Computed values

formula & space group & functional & electron mobility at 300 K (mean over directions) [cm²/(V s)] & electron mobility at 300 K (in the basal plane) [cm²/(V s)] & electron mobility at 300 K (along c) [cm²/(V s)] & hole mobility at 300 K (mean over directions) [cm²/(V s)] & hole mobility at 300 K (in the basal plane) [cm²/(V s)] & hole mobility at 300 K (along c) [cm²/(V s)] \\
\hline
BaAlGeH & P3m1 & PBEsol on HSE06 bands + spin-orbit coupling & 129.6 & 171.3 & 46.09 & 162.3 & 201.8 & 83.52 \\